Computed values

TM predicts that SiSn in No. 69 (-0.8% biaxial strain in the (010) plane) has a V/N of 27.7 Å³ per atom. PET-OMat-S (machine-learned potential) gives CuAl2AsS2 in I-4m2 a G_VRH of 36.02 GPa, a VRH-averaged elastic modulus E of 93.10 GPa, a C11 of 137.1 GPa, a C12 of 32.16 GPa, a C13 of 58.43 GPa and a C33 of 101.4 GPa. TPSSh gives Al₅GaSbAs₅ in No. 156 a calculated bandgap of 0.89 eV. HSE06+D3(BJ) predicts that LuClI₂ in No. 11 has a V/N of 32.2 Å³ per atom. HSE predicts that CaScSb in P4/nmm has a calculated bandgap of 0.00 eV. GGA-PBEsol predicts that VTiN in No. 129 has a density of states within about 0.2 eV of the Fermi energy of 0.464 states/eV per atom, a G_VRH of 137.2 GPa, a VRH-averaged elastic modulus E of 346.6 GPa, a C11 of 402.1 GPa, a C12 of 187.3 GPa and a C13 of 143.2 GPa. PBE0 predicts that VSr₃PO₈ in No. 160 (at 2.5 GPa) has a lowest optical phonon frequency at Γ (imaginary shown as negative) of -63.80 cm⁻¹. r²SCAN gives Co₂FeIr₆Zr₃ in No. 12 (remark: not the ground state; doubtful: it relaxed to a cell whose proportions differ from the given one's by over 8%) an incompressibility of 227 GPa. HSE gives Al₂Ga₂ScN₅ in No. 160 a calculated direct gap Eg,dir of 3.791 eV and a directional harmonic mean hole mass ⟨1/mh*⟩⁻¹ of 0.685 m_e. MACE-MPA-0+D3(BJ) (machine-learned potential) gives InSbSeTe₂ in No. 12 (+1% uniaxial strain along [010]) a ΔE vs. the undeformed cell of 0.401 meV atom⁻¹ and a uniaxial stress σ (positive in tension) of 0.429 GPa. HSE gives Ti5In3 in Cmmm a calculated bandgap of 0.00 eV. HSE gives RuSrBa₂O₆ in No. 87 (-1% biaxial strain in the (001) plane) (remark: not the ground state) a V/N of 15.2 Å³ per atom. GGA-PBEsol predicts that Hg₂Cd₄Se₂TeS₃ in No. 5 (remark: without LO-TO splitting) has a top zone-centre optical mode of 269 cm⁻¹. r²SCAN predicts that wurtzite magnesium selenide in No. 186 has a lowest optical phonon frequency at Γ (imaginary shown as negative) of 60.67 cm⁻¹, an orientation-averaged phonon thermal conductivity at room temperature of 25.16 W m-1 K-1, a lattice thermal conductivity perpendicular to the c axis at room temperature of 23.94 W m-1 K-1, a lattice thermal conductivity parallel to c (300 K) of 27.61 W m-1 K-1 and a directionally averaged lattice thermal conductivity at room temperature without isotope scattering of 27.84 W m-1 K-1. HSE06+D3(BJ) gives DyHBr₂ in No. 194 a calculated bandgap of 0.00 eV. HSE gives Ti2CSn in R-3m a density of states within about 0.2 eV of the Fermi energy of 0.434 states/eV per atom and a Fermi-surface average of vF of 5.041 10⁵ m/s.